Calculated properties

When the aqueous conversion of [Ta(C4H3O6)(OH)3]⁻ (distorted octahedral, singlet, ligand bound by 1 alcohol O and 2 carboxyl O, protonated at alcohol O) to [Ta(C4H4O6)(OH)4]⁻ (octahedral, singlet, ligand bound by 1 alcohol O and 1 carboxyl O, protonated at alcohol O and carboxyl O) (balanced by liquid water; ligand, in any protonation state: L-tartrate) is calculated with LC-ωPBE-D3(BJ)/SMD//B3LYP-D4 with no outer waters (remark: not checked against measurements), the standard Gibbs free energy change at 25 °C is 21.3 kJ/mol. We ran LC-ωPBE-D3(BJ)/SMD//B3LYP-D4 with no outer waters on the aqueous conversion of [Bi(C2H5NO2)(OH)(H2O)3]²⁺ (distorted pentagonal pyramidal, singlet, ligand bound by 2 carboxyl O, protonated at amine N) to [Bi(C2H5NO2)(OH)(H2O)3]²⁺ (square pyramidal, singlet, ligand bound by 1 carboxyl O, protonated at amine N) (ligand, in any protonation state: glycinate) (remark: not checked against measurements) and found that its standard Gibbs free energy change at 25 °C is 5.0 kJ/mol. We ran r²SCAN-D4/SMD//B3LYP-D4 with no outer waters on the aqueous conversion of [Ta(NO3)(OH)4(H2O)] (distorted octahedral, singlet, ligand bound by 1 O) to [Ta(NO3)(OH)4(H2O)] (pentagonal bipyramidal, singlet, ligand bound by 2 O) (ligand, in any protonation state: nitrate) (remark: not checked against measurements) and found that its standard Gibbs free energy change at 25 °C is -3.6 kJ/mol. We ran r²SCAN-D4/SMD//B3LYP-D4 with no outer waters on the aqueous conversion of [Sb(H2SiO4)(OH)2(H2O)]⁻ (seesaw, singlet, ligand bound by 1 O, protonated at O ×2) to [Sb(H2SiO4)(OH)2]⁻ (trigonal pyramidal, singlet, ligand bound by 1 O, protonated at O ×2) (balanced by liquid water; ligand, in any protonation state: silicate) (remark: not checked against measurements) and found that its standard Gibbs free energy change at 25 °C is 4.5 kJ/mol. When the aqueous conversion of [Fe(C2H7O7P2)(OH)(H2O)4]⁺ (octahedral, sextet, ligand bound by 1 phosphoryl O, protonated at alcohol O and phosphoryl O ×3) to [Fe(C2H6O7P2)(H2O)4]⁺ (octahedral, sextet, ligand bound by 2 phosphoryl O, protonated at alcohol O and phosphoryl O ×2) (balanced by liquid water; ligand, in any protonation state: 1-hydroxyethane-1,1-diphosphonate) is calculated with ωB97M-V/SMD//B3LYP-D4 with no outer waters (remark: not checked against measurements), the standard Gibbs free energy change at 25 °C is -19.5 kJ/mol. We ran PBE0-D3(BJ)/SMD//B3LYP-D4 with no outer waters on the aqueous conversion of [Sb(C2O4)(OH)2]⁻ (seesaw, singlet, ligand bound by 2 carboxyl O) to [Sb(C2O4)(OH)2(H2O)]⁻ (square pyramidal, singlet, ligand bound by 2 carboxyl O) (balanced by liquid water; ligand, in any protonation state: oxalate) (remark: not checked against measurements) and found that its standard Gibbs free energy change at 25 °C is 15.8 kJ/mol. We ran ωB97M-V/SMD//B3LYP-D4 with 12 explicit outer waters and a learned potential's vibrations on the aqueous conversion of [Ta(C6H6O7)(OH)3(H2O)] (octahedral, singlet, ligand bound by 1 alcohol O and 1 carboxyl O, protonated at carboxyl O ×2) to [Ta(C6H6O7)(OH)3] (octahedral, singlet, ligand bound by 1 alcohol O and 2 carboxyl O, protonated at carboxyl O ×2) (balanced by liquid water; ligand, in any protonation state: citrate) (remark: not checked against measurements; unsure by about 10 kJ/mol) and found that its standard Gibbs free energy change at 25 °C is 5.0 kJ/mol. We ran LC-ωPBE-D3(BJ)/SMD//B3LYP-D4 with no outer waters on the aqueous conversion of [In(S2O3)(H2O)5]⁺ (octahedral, singlet, ligand bound by 1 S) to [In(S2O3)(H2O)6]⁺ (pentagonal bipyramidal, singlet, ligand bound by 1 S) (balanced by liquid water; ligand, in any protonation state: thiosulfate) (remark: not checked against measurements) and found that its standard Gibbs free energy change at 25 °C is 28.8 kJ/mol. When the aqueous conversion of [Ca(OH)2(H2O)6] (distorted dodecahedral, singlet) to [Ca(OH)2(H2O)5] (capped trigonal prismatic, singlet) (reaction balanced with liquid water) is calculated with PBE0-D3(BJ)/SMD//B3LYP-D4 with no outer waters (remark: not checked against measurements), the standard Gibbs free energy change at 25 °C is 1.6 kJ/mol. When the aqueous conversion of [Cu(CHO2)(H2O)5]⁺ (octahedral, doublet, ligand bound by 1 carboxyl O) to [Cu(CHO2)(H2O)4]⁺ (square pyramidal, doublet, ligand bound by 1 carboxyl O) (balanced by liquid water; ligand, in any protonation state: formate) is calculated with r²SCAN-D4/SMD//B3LYP-D4 with no outer waters (remark: not checked against measurements), the standard Gibbs free energy change at 25 °C is -0.7 kJ/mol. When the aqueous conversion of [Ce(SO4)2(H2O)6]⁻ (capped square antiprismatic, doublet, ligand bound by 3 sulfuryl O) to [Ce(SO4)2(H2O)7]⁻ (tricapped trigonal prismatic, doublet, ligand bound by 2 sulfuryl O) (balanced by liquid water; ligand, in any protonation state: sulfate) is calculated with ωB97M-V/SMD//B3LYP-D4 with 12 explicit outer waters and a learned potential's vibrations (remark: not checked against measurements; unsure by about 10 kJ/mol), the standard Gibbs free energy change at 25 °C is 0.0 kJ/mol. When the aqueous conversion of [Sn(NO3)(OH)3(H2O)2] (octahedral, singlet, ligand bound by 1 O) to [Sn(NO3)(OH)3(H2O)] (trigonal bipyramidal, singlet, ligand bound by 1 O) (balanced by liquid water; ligand, in any protonation state: nitrate) is calculated with r²SCAN-D4/SMD//B3LYP-D4 with no outer waters (remark: not checked against measurements), the standard Gibbs free energy change at 25 °C is 14.4 kJ/mol. When the aqueous conversion of [Sn(C2H4O7P2)(H2O)2]²⁻ (distorted seesaw, singlet, ligand bound by 2 phosphoryl O, protonated at alcohol O) to [Sn(C2H4O7P2)]²⁻ (trigonal pyramidal, singlet, ligand bound by 1 alcohol O and 2 phosphoryl O, protonated at phosphoryl O) (balanced by liquid water; ligand, in any protonation state: 1-hydroxyethane-1,1-diphosphonate) is calculated with r²SCAN-D4/SMD//B3LYP-D4 with no outer waters (remark: not checked against measurements), the standard Gibbs free energy change at 25 °C is -10.3 kJ/mol. We ran PBE0-D3(BJ)/SMD//B3LYP-D4 with no outer waters on the aqueous conversion of [SnF3(OH)(H2O)2] (octahedral, singlet) to [SnF3(OH)(H2O)3] (pentagonal bipyramidal, singlet) (balanced by liquid water) (remark: not checked against measurements) and found that its standard Gibbs free energy change at 25 °C is 34.3 kJ/mol. When the aqueous reaction [GeF4(OH)(H2O)]⁻ (OC-6, S = 0) → [GeF4(OH)]⁻ (TBPY-5, S = 0) (reaction balanced with liquid water) is calculated with LC-ωPBE-D3(BJ)/SMD//B3LYP-D4 with no outer waters (remark: not checked against measurements), the standard Gibbs free energy change at 25 °C is -9.4 kJ/mol. We ran LC-ωPBE-D3(BJ)/SMD//B3LYP-D4 with no outer waters on the aqueous conversion of [Ce(C2O4)(OH)(H2O)4] (distorted capped trigonal prismatic, doublet, ligand bound by 2 carboxyl O) to [Ce(C2O4)(OH)(H2O)5] (dodecahedral, doublet, ligand bound by 2 carboxyl O) (balanced by liquid water; ligand, in any protonation state: oxalate) (remark: not checked against measurements; a structure keeps a stray imaginary mode) and found that its standard Gibbs free energy change at 25 °C is 9.8 kJ/mol. When the aqueous conversion of [CrF3(OH)2(H2O)]²⁻ (octahedral, quartet) to [CrF3(OH)2]²⁻ (square pyramidal, quartet) (reaction balanced with liquid water) is calculated with ωB97M-V/SMD//B3LYP-D4 with no outer waters (remark: not checked against measurements), the standard Gibbs free energy change at 25 °C is 19.0 kJ/mol. We ran ωB97M-V/SMD//B3LYP-D4 with 12 explicit outer waters and a learned potential's vibrations on the aqueous conversion of [Ru(C5H8NO4)(OH)(H2O)3]⁺ (octahedral, doublet, ligand bound by 1 amine N and 1 carboxyl O, protonated at carboxyl O) to [Ru(C5H7NO4)(H2O)3]⁺ (octahedral, doublet, ligand bound by 1 amine N and 2 carboxyl O) (balanced by liquid water; ligand, in any protonation state: L-glutamate) (remark: not checked against measurements; unsure by about 10 kJ/mol) and found that its standard Gibbs free energy change at 25 °C is 7.0 kJ/mol. We ran r²SCAN-D4/SMD//B3LYP-D4 with no outer waters on the aqueous conversion of [Cu(C2O4)(H2O)4] (octahedral, doublet, ligand bound by 2 carboxyl O) to [Cu(C2O4)(H2O)3] (square pyramidal, doublet, ligand bound by 2 carboxyl O) (balanced by liquid water; ligand, in any protonation state: oxalate) (remark: not checked against measurements) and found that its standard Gibbs free energy change at 25 °C is -4.5 kJ/mol. When the aqueous conversion of [Ni(C3H4N2)(OH)(H2O)4]⁺ (octahedral, triplet, ligand bound by 1 ring N, protonated at ring N) to [Ni(C3H3N2)(H2O)5]⁺ (octahedral, triplet, ligand bound by 1 ring N) (balanced by liquid water; ligand, in any protonation state: pyrazole) is calculated with ωB97M-V/SMD//B3LYP-D4 with no outer waters (remark: not checked against measurements), the standard Gibbs free energy change at 25 °C is -1.3 kJ/mol. We ran LC-ωPBE-D3(BJ)/SMD//B3LYP-D4 with no outer waters on the aqueous conversion of [SnCl2(OH)]⁻ (trigonal pyramidal, singlet) to [SnCl2(OH)(H2O)]⁻ (seesaw, singlet) (balanced by liquid water) (remark: not checked against measurements) and found that its standard Gibbs free energy change at 25 °C is 38.9 kJ/mol. We ran ωB97M-V/SMD//B3LYP-D4 with no outer waters on the aqueous conversion of [AsO(OH)3] (tetrahedral, singlet) to [As(OH)5] (trigonal bipyramidal, singlet) (reaction balanced with liquid water) (remark: not checked against measurements) and found that its standard Gibbs free energy change at 25 °C is 17.1 kJ/mol. We ran LC-ωPBE-D3(BJ)/SMD//B3LYP-D4 with no outer waters on the aqueous conversion of [Ni(C2H4NO2)2(H2O)2] (octahedral, triplet, ligand bound by 2 amine N and 2 carboxyl O) to [Ni(C2H4NO2)2(H2O)3] (octahedral, triplet, ligand bound by 2 amine N and 1 carboxyl O) (balanced by liquid water; ligand, in any protonation state: glycinate) (remark: not checked against measurements) and found that its standard Gibbs free energy change at 25 °C is 28.7 kJ/mol. We ran ωB97M-V/SMD//B3LYP-D4 with no outer waters on the aqueous conversion of C8H5O4⁻ (singlet, protonated at carboxyl O) to C8H5O4⁻ (singlet, closed by a hydrogen bond from an acidic OH to another of its oxygens, protonated at carboxyl O) (ligand, in any protonation state: phthalate) (remark: not checked against measurements) and found that its standard Gibbs free energy change at 25 °C is -19.1 kJ/mol.